{"compound": "a Ge dangling bond (backed by three Si) near the interface of SiO2 on relaxed Si0.75Ge0.25(001)", "system": "0.5 Å into the Si0.75Ge0.25 from interface 2, total charge +1, reaction: Ge-H + H in a bond of the channel → bare Ge + H2", "method": "DFT (r2SCAN)", "remark": "one path at one site in one model; the same calculation in HSE06 missed its lab check", "activated-complex energy relative to an isolated uncharged dangling bond, H₂ in vacuum and a hole at the Si₀.₇₅Ge₀.₂₅ valence-band top [eV]": 1.22, "FS energy vs. bare neutral DB, H₂(g) and a hole at the Si₀.₇₅Ge₀.₂₅ VB edge [eV]": 0.38}
{"compound": "Si dangling bond bonded to two Si atoms and one Ge atom near the interface of a HfO₂/SiO₂ gate stack on strained Si₀.₇₅Ge₀.₂₅(001), Si₀.₇₅Ge₀.₂₅ at the in-plane lattice constant of Si", "system": "0.4 Å into the Si0.75Ge0.25 from interface 1, the upper (001) face of Si0.75Ge0.25 against SiO2, total charge +1, reaction: Si-H + H on an anion → bare Si + H2", "method": "hybrid DFT (HSE06)", "remark": "one path at one site in one model; this method missed its lab check", "activated-complex energy relative to an isolated uncharged dangling bond, H₂ in vacuum and a hole at the Si₀.₇₅Ge₀.₂₅ valence-band top [eV]": 0.90, "FS energy vs. bare neutral DB, H₂(g) and a hole at the Si₀.₇₅Ge₀.₂₅ VB edge [eV]": 0.05}